Calculated properties

[r²SCAN] indium zinc oxide (amorphous, 1 In per 5 Zn), In atom (bonded to 5 O; to 6 O without the defect; 2.35 Å from the defect) at an O vacancy (charge +2; the missing O was bonded to 3 In and 1 Zn; nearest metals In at 2.3 Å, In at 2.4 Å, In at 2.7 Å, Zn at 2.8 Å and Zn at 3.2 Å) (remark: not checked against measurements; a learned potential made the glass; without the cell's charged background, about 0.2 eV higher per unit of positive charge; with the core hole its sign may differ): initial-state In 1s binding-energy shift (relative to its element's mean in the defect-free film) = 0.47 eV, initial-state In 1s binding-energy shift (relative to the same atom without the defect) = 0.47 eV
[DD-r2SCAN] 4H-CSi, Ti_Si–V_C complex, ground-state structure at each charge state q (remark: not checked against measurements): relaxation volume (charge +2, Fermi level at the valence band top) = 1.6 Å³, relaxation volume (charge +2, Fermi level at the conduction band bottom) = 2.6 Å³, slope of the formation energy with tensile biaxial strain in the (001) plane (charge +2, Fermi level at the valence band top) = -160 meV/%, slope of the formation energy with tensile strain under uniaxial stress along [100] (charge +2, Fermi level at the valence band top, minimum over orientations) = -82 meV/%, slope of the formation energy with tensile strain under uniaxial stress along [100] (charge +2, Fermi level at the valence band top, maximum over orientations) = -27 meV/%